First-principles data

Cs₂TeO₄ (space group I4̄2m) by DFT-r2SCAN (remark: without LO-TO splitting) → highest zone-center phonon frequency 789 cm-1
hcp Cd, -0.75% [112̄0] uniaxial strain by DFT-HSE06 (remark: without LO-TO splitting) → highest zone-center phonon frequency 104 cm-1